cubic Zr3Ce (Pm-3m) / DFT-r2SCAN / density of states at the Fermi level 1.608 states/eV per atom / mean Fermi velocity 3.403 10⁵ m/s
cubic In (Pm-3m) / optB88-vdW / density of states at the Fermi level 0.598 states/eV per atom / elastic constant C11 71.31 GPa / elastic constant C12 11.13 GPa / elastic constant C44 -5.11 GPa
hexagonal MoTiSe4 (P-6m2), at 6 GPa / vdW-DF / density of states at the Fermi level 0.223 states/eV per atom
tetragonal NbTiBa2O6 (P4/mmm), +2% uniaxial strain along [100], other dimensions held / vdW-DF-cx / density of states at the Fermi level 0.208 states/eV per atom / energy relative to the unstrained cell 5.364 meV/atom / uniaxial stress, positive in tension 6.254 GPa
tetragonal Zr2CN (P4/mmm) / DFT-r2SCAN / density of states at the Fermi level 0.234 states/eV per atom / mean Fermi velocity 8.579 10⁵ m/s
orthorhombic Ti2S3O (Amm2), -0.8% uniaxial strain along [010] / DFT-r2SCAN / density of states at the Fermi level 0.064 states/eV per atom
tetragonal Al2PN (P-4m2) / DFT-PBE / density of states at the Fermi level 0.088 states/eV per atom
orthorhombic GaCu2Ag3Ni2 (Pmmm), at 12 GPa / DFT-PBE / density of states at the Fermi level 0.273 states/eV per atom
orthorhombic AgCo (Cmmm) / DFT (LDA) / density of states at the Fermi level 1.194 states/eV per atom / mean Fermi velocity 3.047 10⁵ m/s / spin polarisation near the Fermi level -77.22 % / largest spin moment on one atom 1.813 μB
delta′-NbN (P63/mmc) / DFT-PBEsol / density of states at the Fermi level 0.195 states/eV per atom / mean Fermi velocity 4.818 10⁵ m/s
orthorhombic Sn2NiCu5 (Amm2), at 5 GPa / DFT-PBE / density of states at the Fermi level 0.379 states/eV per atom
tetragonal Bi2HfSrSb4 (P4/mmm) / DFT-PBE (remark: doubtful: the k-mesh, or the interpolation on it, may be too coarse) / density of states at the Fermi level 0.695 states/eV per atom